Calculated properties

rhombohedral C3 Hf4 S1 (space group R-3m), neutral O in an interstitial position, 32-atom simulation cell, with respect to the elemental phases by r2SCAN (remark: doubtful) → defect formation energy -0.7 eV
YFe2GeP (space group I4mm), neutral Y vacancy, 25-atom cell, from the pure elements by vdW-DF-cx (remark: doubtful: it includes the strain energy of another functional's geometry) → defect formation energy 4.8 eV
monoclinic potassium gold bromide (K2AuBr5) (space group C2/m) by mBEEF (remark: doubtful: it includes the strain energy of another functional's geometry) → formation energy per atom -1.2 eV/atom
cubic V2W intermetallic (space group Fd-3m), Fe dopant on a W site, Fe doping level: 25% by HISS → N(E) within ~0.4 eV of EF 0.382 states/eV per atom, spin polarisation near the Fermi level 39.85 %, total magnetic moment per cell 3.996 μB, largest atomic spin magnetic moment 3.640 μB
rhombohedral barium tungsten oxide (Ba3W2O9) (space group R-3c), Cs dopant on a Ba site, 1-in-6 replacement by vdW-DF2 → total magnetic moment per cell 1 μB, largest atomic spin magnetic moment 0.640 μB
titanium vanadium selenide (TiV2Se6), isolated sheet by r2SCAN (remark: doubtful) → E_vac − EF 5.3 eV
HfNbCS (space group P-6m2) by r2SCAN → N(E) within ~0.4 eV of EF 0.333 states/eV per atom
orthorhombic MoIr5RhGa intermetallic (space group Pmmm) by r2SCAN → bulk modulus B 318 GPa
tetragonal AgCu intermetallic (space group P4/mmm), (110) surface plane, 4.1 Å slab by r²SCAN+D4 → E_vac − EF 4.4 eV
tetragonal Pt2CuAl intermetallic (space group P4/mmm), Sb dopant on a Cu site, 1-in-8 replacement by PBEsol → ΔE_sub 1.5 eV
monoclinic S7 Se1 Ta1 W3 (space group Cm) by GFN1-xTB (tight binding) → N(E) within ~0.4 eV of EF 0.385 states/eV per atom
rhombohedral N2 Pd9 Te16 (space group R3m), pair in the far arrangement by r2SCAN → N(E) within ~0.4 eV of EF 0.509 states/eV per atom, pair binding energy (negative = bound) -0.101 eV